Calculated properties

## La2NiRh (Fm-3m)
r2SCAN results
L* value: 79
CIE 1976 a* coordinate: -2
yellowness (b*): 5
chroma (C*$_{ab}$): 6

## monoclinic BeBaSiO$_4$ (No. 8)
r2SCAN results
effective electron mass at 11° to the c direction: 0.46 mₑ
m$_e$* perpendicular to that axis: 0.56 mₑ

## Ba2CaSi2O6 (R-3m)
HSE06 results
theoretical minimum direct band gap: 5.18 eV
theoretical E$_g$ (with SOC): 4.53 eV

## orthorhombic In$_4$Ni$_2$Dy$_5$ (No. 55)
r2SCAN results
stiffness coefficient c$_{11}$: 114 GPa
stiffness coefficient c$_{12}$: 46.0 GPa
stiffness coefficient c$_{13}$: 59.0 GPa
stiffness coefficient c$_{22}$: 134 GPa
stiffness coefficient c$_{23}$: 51.6 GPa
stiffness coefficient c$_{33}$: 98.3 GPa

## RbDyMo2O8 (P-3m1)
HSE06 results
remark: 4f levels left out
theoretical band gap E$_g$: 5.5 eV

## hexagonal Ir$_6$CrV (No. 187)
r2SCAN results
shear elastic modulus: 191 GPa
tensile modulus: 479 GPa
Poisson's ratio: 0.26
calculated density: 19 g/cm3
hydrostatic bulk modulus: 328 GPa
universal elastic anisotropy index: 0.15

## ScMgRh2 (P4/mmm)
r2SCAN results
L* value: 78
CIE 1976 a* coordinate: -1
yellowness (b*): 4
chroma (C*$_{ab}$): 4

## monoclinic Bi$_2$DyTl$_3$S$_6$ (No. 12)
r2SCAN+rVV10 results
m* of holes at 7° from the c-axis: 0.61 mₑ
hole effective mass m$_h$* at 7° from the (100) normal: 0.97 mₑ
hole effective mass along the b axis: 1.1 mₑ

## monoclinic SbN$_2$Te$_2$ (No. 12)
r2SCAN+rVV10 results
small-sphere absorption in water over the 400–700 nm range: 6.5 μm²/μm³
small-sphere absorption in water over the 700–1350 nm range: 4.3 μm²/μm³

## monoclinic MgCa$_8$Sr$_4$ (No. 12)
r2SCAN results
orbital-resolved DOS at E$_F$ for Sr 4d (eV⁻¹ per Sr atom): 1.11
orbital-resolved DOS at E$_F$ for Ca 3d (eV⁻¹ per Ca atom): 0.75

## MnZrSe3 (P21/m)
r2SCAN+rVV10 results
stiffness coefficient c$_{11}$: 74.1 GPa
stiffness coefficient c$_{12}$: 23.8 GPa
stiffness coefficient c$_{13}$: 36.7 GPa
stiffness coefficient c$_{22}$: 104 GPa
stiffness coefficient c$_{23}$: 26.1 GPa
stiffness coefficient c$_{33}$: 102 GPa

## orthorhombic BiK$_9$P$_4$S$_{16}$ (No. 18)
r2SCAN+rVV10 shifted to the HSE06 gap results
index of refraction along a at a wavelength of 589 nm: 2.19
n (E ∥ b, λ = 589 nm): 2.29
index of refraction along c at a wavelength of 589 nm: 2.22